Calculated properties

Compound; Case; Theory; Remark; Vacuum level at the polarization's positive face minus that at its negative face [eV]
vacuum-separated ZrO2 (011) slab containing 8 cation planes and constructed from the non-centrosymmetric orthorhombic structure (space group Pca2_1); polar axis c, at -3% biaxial strain, with 1 × (OH⁻ added on the positive face and H⁺ added on the negative face) per 36 Å² cell; r²SCAN on r²SCAN+rVV10 geometries; "not checked against measurements; it may have no barrier to the lower form; sensitive to the arrangement of H; only metastable"; 1.03
vacuum-separated HfO2 (001) slab containing 6 cation planes and constructed from the non-centrosymmetric orthorhombic structure (space group Pca2_1); polar axis c, with 2 NH3 taken up on each face per 26 Å² cell, faces named by its polarization as cut; PBEsol on r²SCAN+rVV10 geometries; "not checked against measurements; the film left that phase as it relaxed, and what it became depends on the search; sensitive to the arrangement of H"; 0.01
vacuum-separated Hf0.5Zr0.5O2 (111) slab containing 5 cation planes and constructed from the non-centrosymmetric orthorhombic structure (space group Pca2_1); polar axis c, Hf and Zr in alternate planes, with 1 × (F⁻ added on the positive face and H⁺ added on the negative face) per 45 Å² cell; r²SCAN on r²SCAN+rVV10 geometries; "not checked against measurements; sensitive to the arrangement of H"; 1.19